Calculated properties

- Mn at the Ir(111)/Ti(0001) coincidence interface, 1.02 nm² of interface per solute atom, supercell with 16:13 surface cells, rotation angle 13.9°, in-plane strains in Ti of 2.7% and 2.7%: r2SCAN (remark: not checked against measurements; an idealized interface, with no sites tried inside the Ti; the interface's composition is only metastable; a lower structure may exist; the conductor would break within itself first) free-surface segregation energy of a solute from a substitutional site in bulk Ir to the Ir fracture surface (negative if bound) -0.28 eV
- Ti at the coincidence interface of Ir(111) with Ta-terminated WC-type TaN(0001), one solute atom per 1.02 nm², matched at 16:13 surface cells, rotated by 13.9°, TaN strained by 2.7% and 2.7%: r2SCAN (remark: not checked against measurements; an idealized interface, with no sites tried inside the TaN; the host has moments that may be an artifact; the conductor would break within itself first) free-surface segregation energy of a solute from a substitutional site in bulk Ir to the Ir fracture surface (negative if bound) -0.27 eV
- Mo at the coincidence interface of Ir(111) with β-Si3N4(0001), one solute atom per 1.60 nm², matched at 25:3 surface cells, rotated by 30°, Si3N4 strained by 3.2% and 3.2%: r2SCAN (remark: not checked against measurements; an idealized interface, with no sites tried inside the Si3N4; the fracture surfaces are metastable) free-surface segregation energy of a solute from a substitutional site in bulk Ir to the Ir fracture surface (negative if bound) -0.29 eV